- Cr-Rh compound CrRh3 (P-6m2, #187), (11-20) facet, 4.0 Å thick: DFT (PBEsol) density of states within about 0.2 eV of the Fermi level 1.524 states/eV per atom